First-principles data

Compound; Case; Theory; Remark; Result
a-SiO2 (4.1 OH/nm²); "C atom (in C2H8NSi; bonded to 2 H, N and C) of the adsorbed product of the step O-SiH2(NEt2)* → O-SiH2(NHEt)* + CH2=CH2 (earlier: SiH2(NEt2)2 binds at O-H and loses NEt2 as HNEt2), adsorbate coverage of 0.69 per nm²"; r2SCAN+rVV10; "one small patch, and a learned potential made the glass; the surface is metastable, as it has a lower form; the product may have lower forms"; "shortest C–H bond length 1.09 Å; max. C-H bond distance 1.10 Å; r(C-N) 1.49 Å; bond length d(C-C) 1.52 Å; perpendicular height above the outermost heavy atom of the adsorbate-free substrate -0.2 Å"
hydroxyl-terminated α-Al2O3(0001) at a bridging OH coverage of 15.3 nm⁻²; "C atom (in a molecule with no bond to the surface; bonded to 2 H, O and C; one of 3 alike) of intact adsorbed (3-aminopropyl)triethoxysilane, adsorbate coverage of 0.73 per nm²"; r2SCAN+rVV10; -; "shortest C–H bond length 1.09 Å; max. C-H bond distance 1.10 Å; r(C-O) 1.43 Å; bond length d(C-C) 1.51 Å; perpendicular height above the outermost heavy atom of the adsorbate-free substrate 3.1 Å"
bare Cu(111) surface; "C atom (in C2H5; bonded to 2 H and C, and to 2 Cu of the surface) of the adsorbed product of the step ZnEt* → Zn* + Et* (earlier: ZnEt2 dissociates at its bond to Et), adsorbate coverage of 1.14 per nm²"; r2SCAN+rVV10; the product may have lower forms; "shortest C–H bond length 1.10 Å; max. C-H bond distance 1.11 Å; bond length d(C-C) 1.53 Å; shortest C–Cu bond length to the surface 2.14 Å; C-Cu bond length to surface (max) 2.22 Å; perpendicular height above the outermost heavy atom of the adsorbate-free substrate 1.9 Å"
bare Ir(111); "C atom (bonded to 2 H, N and C; one of 4 alike) of intact adsorbed SiH2(NEt2)2, coverage 0.63 per nm²"; r2SCAN+rVV10; at best metastable, as a reacted form is lower; "shortest C–H bond length 1.10 Å; max. C-H bond distance 1.12 Å; r(C-N) 1.46 Å; bond length d(C-C) 1.51 Å; perpendicular height above the outermost heavy atom of the adsorbate-free substrate 3.4 Å"
(10-10) surface of AlN with one NH2 group bound to each outermost aluminum atom and one hydrogen atom to each outermost nitrogen atom; "C atom (bonded to 3 H and N; one of 8 alike) of intact adsorbed Hf(NMe2)4, adsorbate coverage of 1.08 per nm²"; r2SCAN+rVV10; -; "shortest C–H bond length 1.09 Å; max. C-H bond distance 1.10 Å; r(C-N) 1.45 Å; perpendicular height above the outermost heavy atom of the adsorbate-free substrate 3.4 Å"
hydroxylated monoclinic ZrO2(-111) surface (4.5 bridging OH/nm²); "C atom (bonded to 3 H and Al; C-Al 1.99 Å) of intact adsorbed AlMe2Cl, adsorbate coverage of 0.75 per nm²"; r2SCAN+rVV10; "partly dissociated, with a bond stretched by over 18%; a bond of the surface opens"; "shortest C–H bond length 1.09 Å; max. C-H bond distance 1.10 Å; perpendicular height above the outermost heavy atom of the adsorbate-free substrate 1.7 Å"
hydroxylated anatase TiO2(001) surface (4.7 terminal OH/nm²); "C atom (bonded to 2 H, N and C; one of 3 alike) of intact adsorbed NEt3, adsorbate coverage of 0.78 per nm²"; r2SCAN+rVV10; "the real surface's full reconstruction is left out; at best metastable, as a reacted form is lower"; "shortest C–H bond length 1.09 Å; max. C-H bond distance 1.10 Å; r(C-N) 1.49 Å; bond length d(C-C) 1.51 Å; perpendicular height above the outermost heavy atom of the adsorbate-free substrate 1.7 Å"